Computed values

Compound	Space group	Functional	Volume [Å³/atom]
Ba2PdAuP2	Amm2, no. 38	r2SCAN+SOC	25.0